Simulation summary

KSrLaCl<sub>6</sub> [P-31c, trigonal] / r²SCAN+rVV10 / avg. Bader vol. (K) 22.0 Å3 / avg. Bader vol. (Sr) 19.0 Å3 / avg. Bader vol. (La) 20.9 Å3 / avg. Bader vol. (Cl) 38.2 Å3
Ag<sub>5</sub>Zn<sub>2</sub>In<sub>2</sub> [P-1, triclinic] / DFT-r2SCAN / width of the photon-energy range with hyperbolic dispersion 0.00 eV / mean imaginary part of the interband dielectric function from 800 to 2500 nm 60